monoclinic NbBr2F (C2/m); rev-vdW-DF2; ρ_calc 4.76 g/cm^3; energy above the convex hull of competing phases 60 meV atom⁻¹; electronic DOS g(EF) 0.42 per eV per atom
tetragonal SrTeS2 (P-421m); r²SCAN+rVV10; ρ_calc 4.72 g/cm^3; energy above the convex hull of competing phases 80 meV atom⁻¹; cohesive energy (E_coh) 3.84 eV per atom
Tl3(TeO3)F (R3); r²SCAN; ρ_calc 7.66 g/cm^3; energy above the convex hull of competing phases 10 meV atom⁻¹; cohesive energy (E_coh) 3.44 eV per atom
Ba3ReN4F (I4/mcm); r²SCAN; ρ_calc 6.81 g/cm^3; energy above the convex hull of competing phases -140 meV atom⁻¹; cohesive energy (E_coh) 5.33 eV per atom
Rb3Sn2Br9 (P3m1); r²SCAN+rVV10; ρ_calc 4.16 g/cm^3; energy above the convex hull of competing phases 31 meV atom⁻¹; cohesive energy (E_coh) 2.97 eV per atom
hexagonal Sc2CO (P63/mmc); r²SCAN; ρ_calc 4.03 g/cm^3; cohesive energy (E_coh) 6.65 eV per atom
tetragonal NaAl(SO4)2 (P-4); r²SCAN; ρ_calc 2.35 g/cm^3; energy above the convex hull of competing phases 110 meV atom⁻¹; cohesive energy (E_coh) 4.68 eV per atom [measured: NaAl(SO4)2 (phase not stated): density 2.85 g/cm³]
tetragonal MgNi2Si2 (I4/mmm); r²SCAN; ρ_calc 4.75 g/cm^3; energy above the convex hull of competing phases 51 meV atom⁻¹; cohesive energy (E_coh) 4.47 eV per atom; electronic DOS g(EF) 0.47 per eV per atom